K3PbCd2F9 (space group P-3m1) by DFT (r2SCAN) -> electron DOS effective mass 0.52 mₑ, electron effective density of states (Nc) at 300 K 9.5e+18 cm⁻³, spacing of the two lowest CBs 1.44 eV, hole effective mass 1.3 mₑ, density of states effective mass of holes 2.0 mₑ, VB effective density of states at 300 K 7.2e+19 cm⁻³
RbZnNpTe3 (space group Cmcm) by r²SCAN+rVV10 -> electron DOS effective mass 0.50 mₑ, electron effective density of states (Nc) at 300 K 8.9e+18 cm⁻³, separation between the lowest conduction band and the next one of the same spin 0.20 eV, spin splitting between the conduction band edges 0.27 eV, hole effective mass 0.58 mₑ, density of states effective mass of holes 1.1 mₑ
K2LiCaBr5 (space group Cmc2_1) by r²SCAN+rVV10 -> electron DOS effective mass 1.4 mₑ, electron effective density of states (Nc) at 300 K 4.1e+19 cm⁻³, spacing of the two lowest CBs 0.05 eV, hole effective mass 4.7 mₑ, density of states effective mass of holes 6.7 mₑ, VB effective density of states at 300 K 4.3e+20 cm⁻³
YAc3P2N6 (space group P-3m1) by DFT (r2SCAN) -> electron DOS effective mass 1.1 mₑ, electron effective density of states (Nc) at 300 K 2.9e+19 cm⁻³, spacing of the two lowest CBs 1.11 eV, hole effective mass 1.6 mₑ, density of states effective mass of holes 1.8 mₑ, VB effective density of states at 300 K 6.3e+19 cm⁻³
C21H18Si (space group P-1) by r²SCAN+rVV10 -> electron DOS effective mass 4.4 mₑ, electron effective density of states (Nc) at 300 K 2.3e+20 cm⁻³, spacing of the two lowest CBs 0.01 eV, hole effective mass 6.7 mₑ, density of states effective mass of holes 8.2 mₑ, VB effective density of states at 300 K 5.9e+20 cm⁻³
KTlHgSnTe4 (space group I222) by r²SCAN+rVV10 -> electron DOS effective mass 0.75 mₑ, electron effective density of states (Nc) at 300 K 1.6e+19 cm⁻³, spacing of the two lowest CBs 1.13 eV, hole effective mass 0.92 mₑ, density of states effective mass of holes 2.6 mₑ, VB effective density of states at 300 K 1.1e+20 cm⁻³
SrPb2CdF8 (space group Pmmm) by DFT (r2SCAN) -> electron DOS effective mass 0.56 mₑ, electron effective density of states (Nc) at 300 K 1e+19 cm⁻³, spacing of the two lowest CBs 1.22 eV, hole effective mass 3.0 mₑ, density of states effective mass of holes 5.0 mₑ, VB effective density of states at 300 K 2.8e+20 cm⁻³
Pb2ScUS6 (space group P2_1/c) by DFT (r2SCAN) -> electron DOS effective mass 1.7 mₑ, electron effective density of states (Nc) at 300 K 5.7e+19 cm⁻³, separation between the lowest conduction band and the next one of the same spin 0.00 eV, density of states effective mass of holes 19 mₑ, VB effective density of states at 300 K 2.1e+21 cm⁻³, E(VB) − E(VB−1) in the spin channel of the valence-band maximum 0.00 eV
MgGaMoO4 (space group Imma) by r²SCAN+U -> electron DOS effective mass 0.46 mₑ, electron effective density of states (Nc) at 300 K 7.8e+18 cm⁻³, separation between the lowest conduction band and the next one of the same spin 0.94 eV, hole effective mass 5.2 mₑ, density of states effective mass of holes 7.7 mₑ, VB effective density of states at 300 K 5.3e+20 cm⁻³
Si2Te3S (space group Cm) by r²SCAN+rVV10 -> electron DOS effective mass 0.55 mₑ, electron effective density of states (Nc) at 300 K 1e+19 cm⁻³, spacing of the two lowest CBs 1.75 eV, hole effective mass 1.4 mₑ, density of states effective mass of holes 2.4 mₑ, VB effective density of states at 300 K 9.2e+19 cm⁻³
BaCaCrF7 (space group P2/c) by r²SCAN+U -> electron DOS effective mass 7.0 mₑ, electron effective density of states (Nc) at 300 K 4.7e+20 cm⁻³, separation between the lowest conduction band and the next one of the same spin 0.00 eV, spin splitting between the conduction band edges 0.83 eV, hole effective mass 37 mₑ, density of states effective mass of holes 15 mₑ
Sr3CoPtO6 (space group C2/c) by r²SCAN+U -> electron DOS effective mass 5.3 mₑ, electron effective density of states (Nc) at 300 K 3e+20 cm⁻³, separation between the lowest conduction band and the next one of the same spin 0.01 eV, spin splitting between the conduction band edges 0.14 eV, hole effective mass 2.2 mₑ, density of states effective mass of holes 2.5 mₑ
Na4FeCl6F (space group F-43m) by r²SCAN+U+rVV10 -> electron DOS effective mass 19 mₑ, electron effective density of states (Nc) at 300 K 2.1e+21 cm⁻³, separation between the lowest conduction band and the next one of the same spin 0.00 eV, hole effective mass 9.4 mₑ, density of states effective mass of holes 8.1 mₑ, VB effective density of states at 300 K 5.7e+20 cm⁻³
AuSnSbTe3 (space group P21/m) by r²SCAN+rVV10 -> electron DOS effective mass 0.57 mₑ, electron effective density of states (Nc) at 300 K 1.1e+19 cm⁻³, spacing of the two lowest CBs 0.51 eV, hole effective mass 0.19 mₑ, density of states effective mass of holes 0.92 mₑ, VB effective density of states at 300 K 2.2e+19 cm⁻³
K2WBr4F2 (space group C2/m) by r²SCAN+U+rVV10 -> electron DOS effective mass 15 mₑ, electron effective density of states (Nc) at 300 K 1.5e+21 cm⁻³, separation between the lowest conduction band and the next one of the same spin 0.98 eV, hole effective mass 5.5 mₑ, density of states effective mass of holes 5.1 mₑ, VB effective density of states at 300 K 2.9e+20 cm⁻³
Ac2H4Te (space group R-3m) by DFT (r2SCAN) -> electron DOS effective mass 3.7 mₑ, electron effective density of states (Nc) at 300 K 1.8e+20 cm⁻³, spacing of the two lowest CBs 1.03 eV, hole effective mass 1.1 mₑ, density of states effective mass of holes 2.7 mₑ, VB effective density of states at 300 K 1.1e+20 cm⁻³
Sr2FeSbO6 (space group I4/m) by r²SCAN+U -> electron DOS effective mass 1.6 mₑ, electron effective density of states (Nc) at 300 K 5.1e+19 cm⁻³, separation between the lowest conduction band and the next one of the same spin 0.13 eV, hole effective mass 1.0 mₑ, density of states effective mass of holes 2.3 mₑ, VB effective density of states at 300 K 9e+19 cm⁻³
Y5AgS8 (space group I-4) by DFT (r2SCAN) -> electron DOS effective mass 1.2 mₑ, electron effective density of states (Nc) at 300 K 3.4e+19 cm⁻³, spacing of the two lowest CBs 0.17 eV, hole effective mass 1.4 mₑ, density of states effective mass of holes 3.1 mₑ, VB effective density of states at 300 K 1.4e+20 cm⁻³
Pb5Zr3Ti2O15 (space group Cm) by DFT (r2SCAN) -> electron DOS effective mass 3.7 mₑ, electron effective density of states (Nc) at 300 K 1.8e+20 cm⁻³, spacing of the two lowest CBs 0.05 eV, hole effective mass 0.81 mₑ, density of states effective mass of holes 1.2 mₑ, VB effective density of states at 300 K 3.2e+19 cm⁻³
Sr2GeO4 (space group Pnma) by DFT (r2SCAN) -> electron DOS effective mass 0.41 mₑ, electron effective density of states (Nc) at 300 K 6.7e+18 cm⁻³, spacing of the two lowest CBs 1.16 eV, hole effective mass 4.1 mₑ, density of states effective mass of holes 7.9 mₑ, VB effective density of states at 300 K 5.6e+20 cm⁻³
Tl4HgF4 (space group I4/m) by r²SCAN+rVV10 -> electron DOS effective mass 1.2 mₑ, electron effective density of states (Nc) at 300 K 3.2e+19 cm⁻³, spacing of the two lowest CBs 0.96 eV, hole effective mass 0.89 mₑ, density of states effective mass of holes 1.6 mₑ, VB effective density of states at 300 K 5.3e+19 cm⁻³
C7H2NBr3 (space group P2_1/m) by r²SCAN+rVV10 -> electron DOS effective mass 3.9 mₑ, electron effective density of states (Nc) at 300 K 1.9e+20 cm⁻³, spacing of the two lowest CBs 0.00 eV, hole effective mass 2.4 mₑ, density of states effective mass of holes 2.6 mₑ, VB effective density of states at 300 K 1.1e+20 cm⁻³
orthorhombic CaHfO3 (space group Pnma) by DFT (r2SCAN) -> electron DOS effective mass 0.92 mₑ, electron effective density of states (Nc) at 300 K 2.2e+19 cm⁻³, spacing of the two lowest CBs 0.10 eV, hole effective mass 1.5 mₑ, density of states effective mass of holes 2.2 mₑ, VB effective density of states at 300 K 8.2e+19 cm⁻³
Na2CeO3 (space group C2/m) by DFT (r2SCAN) -> electron DOS effective mass 17 mₑ, electron effective density of states (Nc) at 300 K 1.8e+21 cm⁻³, spacing of the two lowest CBs 0.05 eV, hole effective mass 3.6 mₑ, density of states effective mass of holes 5.5 mₑ, VB effective density of states at 300 K 3.2e+20 cm⁻³